Simulation summary

We ran HSE06 on r2SCAN geometries on an O atom (bonded to 3 Ga at 1.84 to 1.94 Å) (the higher in coupling of 2 such) in glassy Ga2O3 (undefected host, quenched structure no. 4) (remark: such values missed their lab check; a learned potential made the glass) and found that its quadrupole coupling C_Q of ¹⁷O is 5.90 MHz.

We ran ωB97M-V//r2SCAN+rVV10 on Hf(OiPr)4 adsorbed on amorphous Si3N4 with 4.3 NH2 and 4.3 NH per nm² (coverage 0.43 per nm², intact) (remark: not checked against measurements; partly dissociated, with a bond stretched by over 18%; one small patch, and a learned potential made the glass; counts from the monomer, though the vapour can be largely dimers; the surface is metastable, as it has a lower form; a bond of the surface opens) and found that its adsorption energy (negative if bound) is -2.14 eV.